With r²SCAN with HSE06 band edges, we obtain for Ni incorporated on the Zn sublattice in ordered inverse spinel Zn₂SnO₄ (space group P4₁22, tetragonal) (lattice site of multiplicity 4 and Wyckoff letter a, bonded to 6 O, bond lengths averaging 2.13 Å) (remark: less sure for a partly filled d or f shell; the host's gap may be too narrow; this method missed its lab check) a transition level above valence band (+2/+1) of 0.97 eV, a transition level below conduction band (+2/+1) of 2.30 eV, a transition level above valence band (+1/0) of 1.45 eV and a transition level below conduction band (+1/0) of 1.82 eV. Calculations on Li at an interstitial site in ordered InAs₀.₂₅P₀.₇₅ (space group P4̄3m, cubic) (chemically ordered alloy) with DD-RSH-CAM + a hydrogenic model with r²SCAN's band mass (remark: a lower state may be missing; this method missed its lab check) yield a transition level above valence band (+1/0) of 1.18 eV and a transition level below conduction band (+1/0) of 0.00 eV. Calculations on Sc incorporated on the Y sublattice in rhombohedral YOF (space group R3̄m, rhombohedral) with r²SCAN with HSE06 band edges (remark: less sure for a partly filled d or f shell; the carriers may be the host's own; a charge may not be stable; the host's gap may be too narrow) yield a transition level above valence band (0/-1) of 6.10 eV, a transition level below conduction band (0/-1) of 0.54 eV, a transition level above valence band (-1/-2) of 6.20 eV and a transition level below conduction band (-1/-2) of 0.44 eV. Calculations on substitutional Al on the Se site in freestanding 2H-MoSe₂ monolayer with DFT-HSE06 (remark: a charge is only barely stable; such values missed their lab check) yield a transition level above valence band (+1/0) of 0.12 eV, a transition level below conduction band (+1/0) of 1.86 eV and a transition level relative to the vacuum level (+1/0) of -5.60 eV. With DFT-HSE06, we obtain for Nb incorporated on the Al sublattice in ordered In₀.₂₅Al₀.₇₅P (space group P4̄3m, cubic) (chemically ordered alloy) (remark: less sure for a partly filled d or f shell; a charge may not be stable; the host's gap may be too narrow) a transition level above valence band (+2/+1) of 0.25 eV, a transition level below conduction band (+2/+1) of 2.15 eV, a transition level above valence band (0/-1) of 2.31 eV and a transition level below conduction band (0/-1) of 0.09 eV. With DFT-HSE06, we obtain for Mn incorporated on the Ti sublattice in tetragonal SrTiO₃ (space group I4/mcm, tetragonal) (spin-polarized, total moment 4 μB at charge state -1 and 5 μB at charge state -2) (remark: depends on the cell's size; may include a distortion of the host itself) a transition level above valence band (-1/-2) of 2.72 eV and a transition level below conduction band (-1/-2) of 0.63 eV. Calculations on Ta incorporated on the Ge sublattice in rutile GeO₂ (spin-polarized, total moment 0 μB at charge state +1 and 1 μB at charge state 0) with DFT-HSE06 yield a transition level above valence band (+1/0) of 3.64 eV and a transition level below conduction band (+1/0) of 0.13 eV. Calculations on a complex of a Zn-on-Ga antisite defect and Sn incorporated on the Ga sublattice in InGaZnO₄ (space group P2/m, monoclinic) (cation-ordered structure, total magnetic moment 1 μB for q = +1 and 0 μB for q = 0) with HISS (remark: this method missed its lab check) yield a transition level above valence band (+1/0) of 0.71 eV and a transition level below conduction band (+1/0) of 3.33 eV. With DFT-r2SCAN, we obtain for interstitial Zn in amorphous SiOCN containing 11% H (ground-state site in each structural model, averaged over models) (remark: not checked against measurements; the glass is a bond-switching model) a transition level above valence band (+2/0) of 0.97 eV. With DFT-HSE06, we obtain for Ti at an interstitial site in cristobalite-like GeSe₂ (space group I4̄2d, tetragonal) (remark: a lower state may be missing; less sure for a partly filled d or f shell; the host's gap may be too narrow; this method missed its lab check) a transition level above valence band (+2/0) of 1.38 eV, a transition level below conduction band (+2/0) of 1.06 eV, a transition level above valence band (0/-1) of 1.80 eV, a transition level below conduction band (0/-1) of 0.64 eV, a transition level above valence band (-1/-3) of 2.08 eV and a transition level below conduction band (-1/-3) of 0.36 eV. Calculations on Ag incorporated on the In sublattice in ordered In₀.₅Al₀.₅P (space group P4̄m2, tetragonal) with r²SCAN with HSE06 band edges + a polaron self-interaction correction (remark: less sure for a partly filled d or f shell; may be too deep; a charge may not be stable) yield a transition level above valence band (-1/-2) of 1.17 eV and a transition level below conduction band (-1/-2) of 1.09 eV. With DFT-HSE06, we obtain for interstitial Si in Ge4Se3S (space group P-1) (an ordered alloy) (remark: a lower state may be missing; this method missed its lab check) a transition level above valence band (+2/0) of 0.71 eV, a transition level below conduction band (+2/0) of 0.75 eV, a transition level above valence band (0/-2) of 0.73 eV and a transition level below conduction band (0/-2) of 0.74 eV. Calculations on Ga on Ge's site next to S on Ge's site in diamond-cubic Ge (space group Fd-3m) (net spin 1 μB at charge 0 and 0 μB at charge -1) with DFT-HSE06 (remark: it has rearranged away from the named sites) yield a transition level above valence band (0/-1) of 0.65 eV and a transition level below conduction band (0/-1) of 0.15 eV. With DFT-r2SCAN, we obtain for Ti incorporated on the Zn sublattice in zinc-blende ZnSe (spin-polarized, total moment 1 μB at charge state +1 and 2 μB at charge state 0) (remark: this method missed its lab check) a transition level above valence band (+1/0) of 1.14 eV and a transition level below conduction band (+1/0) of 0.74 eV. In the lab, ZnSe (F-43m) shows a defect level above the valence band of 1.75 eV (for Ti, donor (0/+), substitutional on cation site). Calculations on a complex of an O monovacancy and Ta incorporated on the Zr sublattice in monoclinic ZrO₂ (space group P2₁/c, monoclinic) (minimum-energy configuration at every charge state) with DFT-HSE06 (remark: its two charges lie on unlike sites or axes; not checked against measurements) yield a transition level above valence band (+1/0) of 4.40 eV, a pressure coefficient of the transition level's height above the valence band (+1/0) of 1 meV/GPa and a pressure coefficient of the transition level's depth below the conduction band (+1/0) of -4 meV/GPa. Calculations on F on O's site next to interstitial H in HfZrO4 (space group Pc) (on the O site with 1 Hf + 2 Zr neighbours at a mean 2.11 Å, net spin 0 μB at charge 0 and 1 μB at charge -1) with DFT-r2SCAN (remark: one charge is never the lowest (negative U); this method missed its lab check) yield a transition level above valence band (0/-1) of 4.33 eV and a transition level below conduction band (0/-1) of 0.13 eV.